First-principles data

Crystal	Symmetry	Case	Functional	Formation energy [eV per atom]	experiment
Os<sub>2</sub>TaY	#225	-	PBE	-0.19	-
ClK<sub>3</sub>O	#167	-	r2SCAN	-1.57	-
La5Mg	P-62m	-	r2SCAN	-0.01	-
Ge<sub>3</sub>La<sub>4</sub>	#220	-	r2SCAN	-0.97	-
ThHfPt2	P21/m	-	r2SCAN	-1.24	-
KPtSb	#194	-	r²SCAN+rVV10	-0.41	-
Al<sub>4</sub>Tc	#229	-	r2SCAN	-0.18	-
BO<sub>4</sub>V	#141	spin polarisation off	r2SCAN	-2.34	-
BP	P-3m1	-	r2SCAN	-0.39	BP (phase not stated): formation enthalpy -27.6 kcal/mol, or -0.598 eV/atom (298 K, crystalline, fluorine bomb calorimetry)
I<sub>4</sub>LiMnRb	#82	-	r²SCAN+U	-1.23	-
Ag<sub>2</sub>CaMg	#225	-	PBE	-0.27	-
TiNbC2	R-3m	-	PBE	-0.72	-
Mo<sub>3</sub>SeTe<sub>3</sub>	#148	-	r²SCAN+rVV10	-0.36	-
CoGaSc	#62	-	PBE	-0.51	-
ClF<sub>5</sub>Na<sub>4</sub>	#166	-	r²SCAN+rVV10	-2.48	-
ordered Sc<sub>0.75</sub>In<sub>0.25</sub>N	#221	-	r2SCAN	-1.57	-